Compound  Symmetry  System  Method  Remark  Result  measured
TaPd2Pt  I4/mmm  (114)-oriented surface  r²SCAN  -  γ_surf 2.20 J m-2  -
Li2Sc2O  Fd-3m  (311) surface  r²SCAN+rVV10  -  γ_surf 0.94 J m-2  -
scandium disilicate  P43212  (001)-oriented surface  r²SCAN+rVV10  -  γ_surf 1.56 J m-2  -
BeGaB  F-43m  temperature: 300  Boltzmann equation in PET-MAD, on a structure that the potential relaxed and DFT didn't  -  mean lattice thermal conductivity κL at 300 K (BTE, machine learning potential) 19.51 W/(m K); lattice thermal conductivity along the most conductive direction at 300 K from the Boltzmann transport equation with a machine-learned potential 19.51 W/(m K); lowest directional lattice thermal conductivity at 300 K from the Boltzmann transport equation with a machine-learning interatomic potential 19.51 W/(m K); κph anisotropy ratio (max/min, 300 K, MLFF + BTE) 1.00; Tr(κL)/3 of the isotope-pure crystal at 300 K from the phonon Boltzmann equation with an ML interatomic potential 21.14 W/(m K); MLIP-predicted mean relative line width of the phonon modes at 300 K from the Peierls-Boltzmann equation 1.34 %  -
TiV5B8  P-4m2  -  r²SCAN  -  mean atomic volume 8.6 Å^3/atom  -
CdI  R3m  bands: hse06, direction: fastest, kelvin: 300, field: 100, length: 50, screening: 0.0362  ensemble Monte Carlo (on r²SCAN's valleys corrected by HSE06, with an input set by hand)  with an input chosen by hand  average electron velocity over the first 50 nm at 100 kV/cm 1.05 10⁷ cm/s; MC-simulated electron mobility μn along the applied field 370 cm²/(V s)  -
scandium(III) sulfide  Cmc21  -  HSEsol  -  computed lowest direct bandgap 2.67 eV; density ρ 2.97 g/cm³; energy above the lowest-energy combination of other phases 19 meV/atom  Sc2S3 (Fddd): band gap 2.8 eV, density 2.897 g/cm³ (directly measured density)
LaAgOTe  R-3m  -  r²SCAN  -  bulk modulus B0 71 GPa  -
MgAlSbTe  R3m  temperature: 300  Boltzmann equation in PET-MAD, on a structure that the potential relaxed and DFT didn't  -  mean lattice thermal conductivity κL at 300 K (BTE, machine learning potential) 18.96 W/(m K); lattice thermal conductivity along the most conductive direction at 300 K from the Boltzmann transport equation with a machine-learned potential 21.11 W/(m K); lowest directional lattice thermal conductivity at 300 K from the Boltzmann transport equation with a machine-learning interatomic potential 14.66 W/(m K); κph anisotropy ratio (max/min, 300 K, MLFF + BTE) 1.44; Tr(κL)/3 of the isotope-pure crystal at 300 K from the phonon Boltzmann equation with an ML interatomic potential 20.01 W/(m K); MLIP-predicted mean relative line width of the phonon modes at 300 K from the Peierls-Boltzmann equation 0.45 %  -
Zn2BiSb3  P21/c  -  r²SCAN  -  mean atomic volume 31.9 Å^3/atom  -
Hf3B2N2  R-3m  -  r²SCAN  -  density ρ 12.74 g/cm³; energy above the lowest-energy combination of other phases 28 meV/atom; cohesive energy 7.39 eV/atom; density of states at the Fermi level 0.20 per eV per atom  -
Ca2NiCuH6  Fm-3m  -  r²SCAN  -  density ρ 3.88 g/cm³; energy above the lowest-energy combination of other phases 49 meV/atom; cohesive energy 3.12 eV/atom; density of states at the Fermi level 0.13 per eV per atom  -
LaInW2O8  I-4  -  r²SCAN with independent particles and HSE06's gap, at 589 nm  -  birefringence at 589 nm (if below the direct band gap) 0.109; refractive index at 589 nm (for photon energies below the direct gap) 2.32  -
ordered CaSn0.5Ge0.5Te2  Cm  start: r²SCAN, carriers: holes  G₀W₀@r²SCAN, with spin-orbit coupling where it matters, at 300 K  -  DOS mass of holes mdh from G0W0 quasiparticle bands 0.13 m_e  -
Cs4AgBr2Cl  P4/mmm  -  r²SCAN  -  mean atomic volume 48.8 Å^3/atom  -
Ag2PtO3  Cm  (100)-oriented surface  r²SCAN  may be polar  γ_surf 0.89 J m-2  -